Formula, Space group, Functional, zz component of the La electric-field-gradient tensor in its principal axis system [×10²¹ V/m²], Asymmetry parameter of the electric field gradient at La, Magnitude of the La quadrupole coupling constant [MHz], Highest La NQR frequency [MHz]
La₂Pd₃Ga₅, No. 72, r²SCAN, 1.48, 0.82, 7.37, 1.47